Rh5W in P-62m, hexagonal by r2SCAN meta-GGA => density of states within about 0.4 eV of the Fermi energy 0.995 states/eV per atom
SrZn3Ga9 in P-1, neutral Sr interstitial, 26-atom cell by WC (remark: doubtful: a label or description may not fit the structure that was computed) => density of states within about 0.4 eV of the Fermi energy 0.329 states/eV per atom
AuScBaTe3 in Cmcm, orthorhombic, Te-site Se (SeTe) (3-fold site), 1 out of 18 by r2SCAN meta-GGA => unit-cell edge length a 4.383 Å, b-axis length 14.86 Å, unit-cell parameter c 11.24 Å, average distance from the impurity site to the 3 nearest atoms 2.713 Å, ΔV/V (per-atom volumes) -0.814 %
Al6Cu2CoRu in P3m1, trigonal by MACE-MPA-0 (machine-learned potential) => C44 71.23 GPa, Poisson's ratio from the Hill-averaged bulk and shear moduli 0.260, isotropic aggregate VP 6.782 km s⁻¹, shear sound speed (polycrystalline) 3.861 km s⁻¹, Debye temperature (elastic) 521.0 K
Pb4GeTe5(11-20) surface in R-3m, rhombohedral, film thickness 6.7 Å by HLE16 => electron affinity (EA) 4.92 eV
NbMoHf in P4/nmm, tetragonal by DFT-LDA => density of states within about 0.4 eV of the Fermi energy 1.214 states/eV per atom
In2GaP2As in I-4m2, (100) surface, 8.2 Å film by MACE-MPA-0 (machine-learned potential) => surface energy 0.53 J/m^2
In2PAs in I2_12_12_1, orthorhombic, In-site Hg (HgIn) (site 2 of 3), 1 out of 16 by r2SCAN+rVV10 => calculated maximum bandgap in the neighbourhood of the Fermi energy 0.394 eV, calculated HOMO-LUMO energy gap ΔEHL 0.000 eV
BiRhBaO6(11-20) surface in P312, trigonal, film thickness 8.1 Å by DFT-LDA (remark: doubtful: it includes the strain energy of another functional's geometry) => surface energy 0.88 J/m^2
Ga2Sc3AlN4P2 in Cm by PET-OMAD-S (machine-learned potential) => V/N 15.5 Å^3/atom
Sn4CuCo2(10-11) surface in R-3m, rhombohedral, film thickness 3.5 Å by vdW-DF-C09 (remark: doubtful: it includes the strain energy of another functional's geometry) => surface energy 1.23 J/m^2
TaVO5 in Pnma, Ag substituting for V, 1 in 4 by r2SCAN meta-GGA => total spin moment ms of the cell 2 μB, maximum site-projected spin moment 0.435 μB
SnGe5Se3TeS2 in Cm, monoclinic by optB86b-vdW (remark: doubtful: it includes the strain energy of another functional's geometry) => energy of mixing ΔE_mix (reference states: SnGe5Se3Te3 and SnGe5Se3S3, both in space group Cm) 5.053 meV atom⁻¹
Bi4Ni(100) surface in P4/nbm, tetragonal, film thickness 9.7 Å by r2SCAN meta-GGA => work function 3.66 eV
MnPt4Fe5 in P4/m by PET-OMat-S (machine-learned potential) => V/N 13.3 Å^3/atom
Ba2As5P in Cm by HSE06 hybrid DFT => average distance d_avg from P to the 2 nearest atoms 2.308 Å, average distance d_avg from As to the 2 nearest atoms 2.394 Å